Q: What does r²SCAN+SOC give for Ag2CaSiSSe3 (space group Cm)?
A: The computed energy band gap is 1.76 eV.

Q: What does hybrid DFT (HSE06) give for SrMgPd2 (space group R-3m)?
A: The wavenumber of the lowest-lying optical phonon at the Brillouin zone centre (negative if imaginary) is 80.78 cm^-1.

Q: What does DFT-PBEsol give for Y$_{2}$Cu$_{2}$TeS$_{3}$ (space group Cm)?
A: The crystallographic density D$_{x}$ is 5.202 g cm⁻³, the ⟨d$_{NN}$⟩ is 2.439 Å, the unit-cell parameter a is 14.41 Å, the lattice parameter b is 3.912 Å, the unit cell dimension c is 6.778 Å and the lattice angle β of the conventional cell is 118.0 degrees.

Q: What does DFT-PBEsol give for CsRbHfCl$_{4}$Br$_{2}$ (space group I-4m2)?
A: The electron effective mass is 1.54 mₑ.

Q: What does SOGGA11 give for Li2CdSnTe4 (space group I-4)?
A: The hole eff. mass (directional harmonic avg.) is 0.604 mₑ.

Q: What does DFT (r2SCAN) give for InGa$_{3}$Sb$_{4}$ (space group R3m)?
A: The average volume per atom is 30.4 Å³/atom.

Q: What does hybrid DFT (HSE06) give for antiperovskite Sc$_{3}$InN (space group Pm-3m) ([110] axis strained by -3.6%, remaining dimensions unchanged)?
A: The wavenumber of the lowest-lying optical phonon at the Brillouin zone centre (negative if imaginary) is 157.3 cm^-1.

Task: estimate the r²SCAN+rVV10+SOC result for Nb$_{2}$B (space group R-3m).
Answer: E$_{form}$ -0.27 eV atom⁻¹